Formula & Space group & Case & Functional & Vacuum work function [eV] \\
\hline
Mg5CrRh6 & Immm & (101) surface, ending in 2 Mg over 2 Rh and MgCr & r2SCAN meta-GGA & 3.68 \\